Simulation summary

Compound & Symmetry & System & Functional & Remark & Result \\
\hline
wurtzite zinc oxide & - & Cu–vacancy complex (Cu$_\text{Zn}$–V$_\text{O}$), most favourable atomic arrangement for each defect charge & r²SCAN & not checked against measurements & relaxation volume ΔV$_{rel}$ of the +2 charge state, Fermi energy at the valence band edge 13.3 Å^3; relaxation volume in charge state +2 with the Fermi level at the conduction band minimum 16.6 Å^3; strain derivative of the defect formation energy, dE_f/dε, for biaxial tension in the (001) plane, q = +2, E$_{F}$ at the VBM -200 meV/%; rate of change of the formation energy with uniaxial-stress tensile strain along [100], q = +2, Fermi energy at the valence band edge, lowest value over orientations -65 meV/%; formation energy change per unit tensile strain under [100] uniaxial stress, highest value over orientations, q = +2, E$_{F}$ at the valence band maximum -46 meV/% \\
Ta & Im-3m & free-standing 1.17 nm thick (110) film, 5 atomic layers, with 6.5 N atoms/nm² adsorbed in an ordered layer on the top face & r²SCAN & - & separation of atomic planes 1 and 2 from the top after relaxation 2.361 Å; separation of atomic planes 2 and 3 from the top after relaxation 2.318 Å; separation of atomic planes 3 and 4 from the top after relaxation 2.346 Å \\
a-Si$_{3}$N$_{4}$ slab terminated by NH$_{2}$ (4.3 nm⁻²) and NH (4.3 nm⁻²) & - & reaction N-H* + WF6 → N-WF5* + HF at a full inhibitor layer of acetylacetone (enol) (bound by Hacac + NH2* → C5H7O2* + NH3; 3.4 per nm²), in-plane cell area 1.16 nm², pressure of the gas 10 Pa & transition-state theory on optB88-vdW//r²SCAN+rVV10 & not checked against measurements; a structure isn't fully relaxed; from a constrained structure, not a true saddle; its edge-sharing tetrahedra may be unusually reactive; one patch of a glass that a learned potential made; the slab has a lower form; with estimated vibrations & log10 of the surface reaction rate constant relative to the adsorbed state, k in s⁻¹, T = 400 °C -15.1 \\
In-Zn-O in the amorphous phase (In:Zn at. ratio 2:1) & - & H atom (neighbours In at 1.81 Å (which has 4 O), In at 2.02 Å (3 O); nearest O at 2.45 and 2.69 Å) at an O vacancy holding one H (charge 0; as H on metal; the missing O was bonded to 3 In; nearest metals In at 1.7 Å, Zn at 2.4 Å, In at 2.5 Å, Zn at 2.5 Å and Zn at 3.2 Å) & HSE06 on r²SCAN geometries & not checked against measurements; a learned potential made the glass; the structure isn't a minimum in HSE06; it may ionize in a larger cell; this form is never the stable one in HSE06 & ¹H Fermi contact hyperfine coupling 178 MHz; ¹H hyperfine interaction along the principal axis of weakest coupling 177 MHz; A$_{mid}$(¹H) (hyperfine principal value of intermediate magnitude) 178 MHz; principal value of A(¹H) with the largest magnitude 181 MHz \\
the gas-phase dissociation HfCl4(AsH3) → HfCl4 + AsH3 & - & - & B2GP-PLYP-D3(BJ)//ωB97X-D3(BJ) & not checked against measurements & energy required to break the bond at T = 0 K 0.43 eV \\
In-doped wurtzite GaN with In on 33.3% of cation sites & - & (0001) film, in-plane biaxial strain 0%, a single quasi-random Ga$_{32}$In$_{16}$N$_{48}$ configuration, best (lowest) unconstrained path found for reversing P in 48 f.u. & r²SCAN & not checked against measurements & activation barrier for ferroelectric switching 102.9 meV per formula unit \\
HfNiAl & P$\bar{6}$2m & r2SCAN-optimized geometry & r²SCAN with spin–orbit coupling & - & average carrier speed at the Fermi level 4.36 ×10⁵ m/s \\
AlAs & F-43m & slip by 1/6[11-2] on (111), in the glide set, with 2×10²⁰ free holes per cm³ & r²SCAN & not checked against measurements & γ$_{usf}$ with in-plane atomic positions held fixed and relaxation along the plane normal 1241 mJ/m²; fraction of the full slip at which the generalized stacking fault energy peaks, relaxed only along the normal 0.5; ideal shear strength (atoms relaxed only normal to the slip plane) 17.04 GPa; generalised stacking fault energy at complete slip, with relaxation restricted to the normal direction 25.3 mJ/m² \\
hydroxylated α-Al2O3(0001), with 15.3 bridging OH per nm² & - & C atom (in C5HF6O2, which has no bond to the surface; bonded to H and 2 C) of reacted hexafluoroacetylacetone (enol) (split into C5HF6O2 (with no bond to the surface) and H (on O)), coverage 0.73 per nm² & HSE06 ΔSCF on r²SCAN+rVV10 geometries & its lab check passed, but had no case like this; other products may be lower & C 1s XPS binding energy referred to the vacuum level of the surface before adsorption and calibrated to a single measured peak 288.94 eV \\
polar orthorhombic (Pca21) Hf0.5Zr0.5O2 with Y on 6.25% of the cation sites and compensating vacancies on 1.56% of the O sites & - & (111) film at +1% biaxial strain, one quasi-random Hf15Zr15Y2O63 cell, single domain, axis 1 the long one and 3 along the polarization as counted from fluorite & r²SCAN+rVV10 & not checked against measurements & d$_{33}$,eff of a clamped film along the film normal -1.21 pm/V \\
amorphous In-Zn oxide (In:Zn = 1:3) & - & Zn atom (bonded to 4 O at 1.93 to 2.03 Å), defect-free, quenched sample 3 & HSE06 on r²SCAN geometries & such values missed their lab check; a learned potential made the glass & C_Q (e²qQ/h) of ⁶⁷Zn 16.1 MHz \\
bilayer heterojunction with a BN top layer and a polar CuBiP$_{2}$Se$_{6}$ bottom layer & - & √7×√7/1×1 supercell, twist angle 19°, polar layer strained to match, its polarization pointing away from BN, which is on its Cu-free side & HSE06 on r²SCAN+rVV10 geometries & not checked against measurements & calculated band-gap energy 2.2 eV \\
In-Ga-Zn oxide (amorphous, 1:1:4 metal atomic ratio) & - & O atom (bonded to 2 In and 1 Zn; 3.21 Å from the defect) at an O vacancy holding one H (charge +1; as H on metal; the missing O was bonded to 1 In and 2 Zn; nearest metals Zn at 1.8 Å, In at 2.0 Å, Zn at 3.0 Å, Zn at 3.1 Å and Ga at 3.1 Å) & LAK on r²SCAN geometries & such values missed their lab check; a learned potential made the glass & C_Q(¹⁷O) 5.67 MHz \\
a-SiO$_{2}$ with a surface OH coverage of 4.1 per nm² & - & bis(cyclopentadienyl)ruthenium adsorbed, in-plane cell area 1.45 nm², pressure of the gas 10 Pa & transition-state theory on r²SCAN+rVV10 & not checked against measurements; one patch of a glass that a learned potential made; the slab has a lower form & log₁₀ of the equilibrium fractional surface coverage of the undissociated molecule at 250 °C, reactions excluded -3.6 \\
an O vacancy near the interface of SiO2 on the polar faces of 4H-SiC & - & 3.1 Å into the amorphous SiO2 from interface 1, the Si face, (0001), of 4H-SiC against SiO2, total charge 0, reaction: Si-Si + H2O → Si-OH + H-Si & HSE06 + transition-state theory with a kT/h prefactor & one path at one site in one model; a route with other bond changes is lower; not checked against measurements & log10 of the zero-point-energy-corrected forward reaction frequency in Hz (s⁻¹) at 125 °C -25.4; log10 of the zero-point-energy-corrected forward reaction frequency in Hz (s⁻¹) at 400 °C -9.5; log10(k$_{rev}$/s⁻¹) with zero-point energy correction at 125 °C -36.3; log10(k$_{rev}$/s⁻¹) with zero-point energy correction at 400 °C -16.0 \\
bare Si(100), with buckled dimers (p(2×2)) & - & surface Si atom (bonded to 3 Si, and to Si of the adsorbate; 0.3 Å below the adsorbate-free surface's top heavy atom) beside reacted SiH3Cl (split into SiH3 (on Si) and Cl (on Si)), coverage 0.85 per nm² & HSE06 ΔSCF on r²SCAN+rVV10 geometries & its lab check passed, but had no case like this; other products may be lower & Si 2p3/2 XPS binding energy referred to the vacuum level of the surface before adsorption and calibrated to a single measured peak 104.44 eV; E$_{B}$(Si 2p3/2) − E$_{B}$(substrate Si 2p3/2) 0.15 eV \\